Crystal; Case; Method; Remark; Eel(quartet) − Eel(doublet) [eV]
gaseous Ti(NH2)2⁻; doublet, anion of: diamidotitanium; B2GP-PLYP-D3(BJ)//ωB97X-D3(BJ); spin-contaminated; 0.43